PBEsol gives TiNb8C8 (No. 162) (wavelength: 633, thickness: 10) a minimum plasma energy over polarizations of 2.70 eV, a second-largest principal plasma energy ħω_p as a fraction of the largest of 0.82, a reflectance at 633 nm of 60 %, a negative of the ratio of the real to the imaginary part of the permittivity at 633 nm of 0.26, a CIE L* of 78 and a colour coordinate a* of 2.
r2SCAN+rVV10 predicts that ordered Sc0.75Ga0.25N (No. 221) has a magnetic moment of 0.00 μB/atom.
HSE06 predicts that ScInTe2 (R-3m) has a calculated band gap E_g of 0.00 eV.
HSE06, on the structure from r2SCAN predicts that MgH2 (No. 164) has a high-frequency dielectric constant (HSE06) of 3.08.